Calculated properties

r2SCAN+rVV10 predicts that a 6-atom Co cluster on hydroxylated monoclinic HfO2(-111), with 2.3 terminal OH and 2.3 bridging OH per nm² (remark: this method missed its lab check; reactions weren't searched for, so a lower one may exist) has an energy difference E(surface bonds broken) − E(lowest intact form) of -0.76 eV. r2SCAN+rVV10 predicts that the band of the O-H stretch of hydrogen-bonded OH bonded to Hf and Si (one mode per cell) at the reacting site before the step O-HfBr3* + NH3 → O-HfBr2(NH2)* + HBr (earlier: HfBr4 binds at O-H and loses Br as HBr) on hydroxylated α-cristobalite SiO$_2$(101) (single silanols, 4.9 OH/nm²) (supercell cross-section 1.6 nm²) (remark: such values missed their lab check in r2SCAN+rVV10) has a harmonic normal-mode frequency of 3511 cm-1 and a harmonic wavenumber with deuterium substituted for hydrogen of 2557 cm-1. PBEsol on HSE06 geometries predicts that a Ta–Si defect pair (Ta$_\text{Zr}$–Si$_\text{Zr}$) in monoclinic zirconium oxide (charge 0, spin 1/2, about C1 symmetry, nucleus: Zr with 7 O at 2.04 to 2.28 Å, 3.47 Å from the atom with the most spin) (remark: not checked against measurements; this charge is never the stable one) has a C$_Q$(⁹¹Zr) of -17.9 MHz. r2SCAN with semicore states predicts that an O atom (bonded to 2 Ga and 1 Zn at 1.84 to 1.95 Å) in amorphous phase of In-Ga-Zn-O with 1:1:4 cation stoichiometry (defect-free, melt-quenched sample 5) (remark: such values missed their lab check; a learned potential made the glass; the sign means little, as η is near 1) has a ¹⁷O quadrupole coupling C_Q (eQV_zz/h) of 5.36 MHz.